When BCl3 adsorbed on α-cristobalite SiO2(101) with 2.4 OSiMe3 and 2.4 OH per nm² (coverage 0.61 per nm², intact) is calculated with CCSD(T)-corrected RPA+rSE//r²SCAN+rVV10 (remark: not checked against measurements; distant slab atoms move, so it may depend on the cell's size; one of several forms of this termination; at best metastable, as a reacted form is lower in r2SCAN+rVV10), the adsorption energy, defined as E(adsorbate/surface) − E(surface) − E(free adsorbate) is -0.53 eV.